First-principles data

## heterogeneous reaction Pt(PF₃)₄(gas) + SiH₄(gas) → PtSi(solid) + 4 PF₃(gas) + 2 H₂(gas)
CCSD(T) with measured sublimation enthalpies and rev-vdW-DF2's formation energy of the solid results
ΔH_rxn(298 K): 0.10 eV

## reaction 5 Al(C2H5)3(g) + TaBr5(g) → Ta(s) + 5 Al(C2H5)2Br(g) + 5/2 C2H4(g) + 5/2 C2H6(g)
CCSD(T) with measured sublimation enthalpies results
ΔH_rxn(298 K): -2.53 eV

## reaction Ta(CH3)3Cl2(g) + 2 SiCl4(g) + 13/2 H2(g) → TaSi2(s) + 3 CH4(g) + 10 HCl(g)
ωB97M(2) with measured sublimation enthalpies and rev-vdW-DF2's formation energy of the solid results
remark: the same calculation in ωB97M-V missed its lab check
ΔH_rxn(298 K): 3.69 eV

## reaction 3/2 [RhCl(CO)2]2(g) + 11/6 Si3H8(g) → Rh3Si4(s) + 3/2 SiCl2(g) + 6 CO(g) + 22/3 H2(g)
ωB97M(2) with measured sublimation enthalpies and rev-vdW-DF2's formation energy of the solid results
remark: the same calculation in ωB97M-V missed its lab check
ΔH_rxn(298 K): -3.01 eV

## the reaction RuH2(PF3)4(g) + 1/2 [Al(N(CH3)2)3]2(g) → RuAl(s) + 3/2 HN(CH3)2(g) + 4 PF3(g) + 3/2 CH3NCH2(g) + H2(g)
ωB97M(2) with measured sublimation enthalpies and rev-vdW-DF2's formation energy of the solid results
remark: the same calculation in ωB97M-V missed its lab check
ΔH_rxn(298 K): 4.95 eV

## reaction MoOCl4(g) + 6 SiHCl3(g) + H2(g) → MoSi2(s) + 4 SiCl4(g) + 6 HCl(g) + H2O(g)
CCSD(T) with measured sublimation enthalpies and rev-vdW-DF2's formation energy of the solid results
ΔH_rxn(298 K): -1.08 eV

## reaction 1/2 [RhCl(PF3)2]2(g) + 4/3 Al(CH3)3(g) → RhAl(s) + 1/3 AlCl3(g) + 2 PF3(g) + 4 CH3(g)
CCSD(T) with measured sublimation enthalpies and rev-vdW-DF2's formation energy of the solid results
ΔH_rxn(298 K): 4.51 eV

## Rh(CH₂CHCH₂)₃(g) + 15/2 HCHO(g) = Rh(s) + 9/2 C₂H₄(g) + 15/2 CO(g) + 6 H₂(g)
CCSD(T) with measured sublimation enthalpies results
ΔH_rxn(298 K): -0.27 eV

## the reaction Ru(acac)2(CO)2(g) → Ru(s) + 5/2 C2H4(g) + 6 CO(g) + CH4(g), acac: acetylacetonate
ωB97M(2) with measured sublimation enthalpies results
remark: the same calculation in ωB97M-V missed its lab check
ΔH_rxn(298 K): 5.48 eV

## the reaction MoCp(CO)2(NO)(g) + 4/9 (CH3)2NNH2(g) → Mo(s) + 5/6 CpH(g) + 4/9 CH3NCH2(g) + 3/2 CO2(g) + 4/3 HCN(g) + 1/18 N2(g)
CCSD(T) with measured sublimation enthalpies results
ΔH_rxn(298 K): -0.90 eV

## reaction Ir(CH2CHCH2)3(g) + AlCl3(g) + 3 H2(g) → IrAl(s) + 9/2 C2H4(g) + 3 HCl(g)
ωB97M(2) with measured sublimation enthalpies and rev-vdW-DF2's formation energy of the solid results
remark: the same calculation in ωB97M-V missed its lab check
ΔH_rxn(298 K): 1.97 eV

## reaction 8 Al(CH3CH(CH2)CH3)3(g) + TaCl5(g) → Al3Ta(s) + 5 Al(CH3CH(CH2)CH3)2Cl(g) + 14 CH3C(CH2)CH3(g) + 7 H2(g)
ωB97M-V with measured sublimation enthalpies and rev-vdW-DF2's formation energy of the solid results
remark: this method missed its lab check
ΔH_rxn(298 K): 5.56 eV

## reaction Ni(EtCp)2(g) + 2 SiH4(g) → NiSi2(s) + 2 cyclo[C(CCH2)CHCHCHCH](g) + 7 H2(g)
ωB97M(2) with measured sublimation enthalpies and rev-vdW-DF2's formation energy of the solid results
remark: the same calculation in ωB97M-V missed its lab check
ΔH_rxn(298 K): 4.77 eV

## the reaction 7 Al(CH3)3(g) + TiI4(g) → Al3Ti(s) + 4 AlI(g) + 21 CH3(g)
CCSD(T) with measured sublimation enthalpies and rev-vdW-DF2's formation energy of the solid results
ΔH_rxn(298 K): 40.16 eV

## reaction 31/2 [NiCl2]2(g) + 7 H2(g) + 12 SiH4(g) → Ni31Si12(s) + 62 HCl(g)
ωB97M-V with measured sublimation enthalpies and rev-vdW-DF2's formation energy of the solid results
remark: this method missed its lab check
ΔH_rxn(298 K): -40.49 eV

## reaction 19/3 AlI3(g) + 5 NiCl2(g) → Ni5Al3(s) + 10/3 AlCl3(g) + 19/2 I2(g)
ωB97M(2) with measured sublimation enthalpies and rev-vdW-DF2's formation energy of the solid results
remark: the same calculation in ωB97M-V missed its lab check
ΔH_rxn(298 K): -0.09 eV

## reaction Ti(CH3)2Cp2(g) + 2 SiH4(g) → TiSi2(s) + 6 C2H4(g)
CCSD(T) with measured sublimation enthalpies and rev-vdW-DF2's formation energy of the solid results
ΔH_rxn(298 K): 0.49 eV

## reaction Ru(acac)2(CO)2(g) + 10 SiHCl3(g) → RuSi(s) + 5 SiCl4(g) + 4 SiCl2(g) + 5 C2H2(g) + 2 CO(g) + 2 H2(g) + 2 HCl(g) + 4 H2O(g), acac: acetylacetonate
ωB97M-V with measured sublimation enthalpies and rev-vdW-DF2's formation energy of the solid results
remark: this method missed its lab check
ΔH_rxn(298 K): 17.55 eV

## reaction 1/2 [IrCl3]2(g) + 3/14 Si3H8(g) → Ir(s) + 9/14 SiHCl3(g) + 15/14 HCl(g)
ωB97M-V with measured sublimation enthalpies results
remark: this method missed its lab check
ΔH_rxn(298 K): -4.14 eV

## reaction 3 MoBr4(g) + 1/2 Si2Cl6(g) + 15/2 H2(g) → Mo3Si(s) + 12 HBr(g) + 3 HCl(g)
ωB97M-V with measured sublimation enthalpies and rev-vdW-DF2's formation energy of the solid results
remark: this method missed its lab check
ΔH_rxn(298 K): -0.05 eV

## reaction Co(iPr-dad)2(g) + 4 SiH3Cl(g) → CoSi2(s) + 8/3 CH3CCH(g) + 2 SiCl2(g) + 2 CH3CN(g) + C2H4(g) + 2 HCN(g) + 32/3 H2(g), iPr-dad: 1,4-diisopropyl-1,4-diazabutadiene
ωB97M(2) with measured sublimation enthalpies and rev-vdW-DF2's formation energy of the solid results
remark: the same calculation in ωB97M-V missed its lab check
ΔH_rxn(298 K): 11.52 eV

## the reaction NbI5(g) + 17/3 SiH4(g) → NbSi2(s) + 2/3 SiHI3(g) + 3 SiH3I(g) + 13/2 H2(g)
ωB97M-V with measured sublimation enthalpies and rev-vdW-DF2's formation energy of the solid results
remark: this method missed its lab check
ΔH_rxn(298 K): -3.54 eV

## the reaction 2 Ni(Me-amd)2(g) + SiH3CH3(g) → Ni2Si(s) + 2 HMe-amd(g) + 2 CH3NCCH2(g) + 2 CH2NH(g) + 3/2 H2(g) + CH3(g), HMe-amd: N,N'-dimethylacetamidine, Me-amd: N,N'-dimethylacetamidinate
ωB97M(2) with measured sublimation enthalpies and rev-vdW-DF2's formation energy of the solid results
remark: the same calculation in ωB97M-V missed its lab check
ΔH_rxn(298 K): 4.75 eV

## reaction TiCl4(g) + SiCl4(g) + 4 H2(g) → TiSi(s) + 8 HCl(g)
ωB97M-V with measured sublimation enthalpies and rev-vdW-DF2's formation energy of the solid results
remark: this method missed its lab check
ΔH_rxn(298 K): 5.15 eV

## the reaction CoH(PF3)4(g) + 1/2 AlCl3(g) → Co(s) + 1/2 AlCl(g) + 4 PF3(g) + HCl(g)
ωB97M-V with measured sublimation enthalpies results
remark: this method missed its lab check
ΔH_rxn(298 K): 2.52 eV

## the reaction 1/2 [RhCl3]2(g) + Si2H6(g) → RhSi(s) + SiHCl3(g) + 5/2 H2(g)
ωB97M-V with measured sublimation enthalpies and rev-vdW-DF2's formation energy of the solid results
remark: this method missed its lab check
ΔH_rxn(298 K): -6.97 eV

## the reaction Ru(CO)5(g) + 6 AlH3(N(CH3)3)(g) → RuAl6(s) + 6 N(CH3)3(g) + 5 CO(g) + 9 H2(g)
ωB97M(2) with measured sublimation enthalpies and rev-vdW-DF2's formation energy of the solid results
remark: the same calculation in ωB97M-V missed its lab check
ΔH_rxn(298 K): 1.14 eV

## reaction CoH(PF3)4(g) + Al(C2H5)3(g) → CoAl(s) + 4 PF3(g) + 3 C2H4(g) + 2 H2(g)
ωB97M-V with measured sublimation enthalpies and rev-vdW-DF2's formation energy of the solid results
remark: this method missed its lab check
ΔH_rxn(298 K): 2.13 eV

## reaction 2 Ru(chd)(CO)3(g) + Si3H8(g) → Ru2Si3(s) + 2 C6H6(g) + 6 CO(g) + 6 H2(g), chd: 1,3-cyclohexadiene
ωB97M-V with measured sublimation enthalpies and rev-vdW-DF2's formation energy of the solid results
remark: this method missed its lab check
ΔH_rxn(298 K): -1.72 eV

## the reaction 1/2 [Sc(N(CH3)2)3]2(g) + 3 AlH3(N(CH3)3)(g) → Al3Sc(s) + 3 N(CH3)3(g) + 3 HCN(g) + 6 H2(g) + 3 CH4(g)
ωB97M(2) with measured sublimation enthalpies and rev-vdW-DF2's formation energy of the solid results
remark: the same calculation in ωB97M-V missed its lab check
ΔH_rxn(298 K): 3.27 eV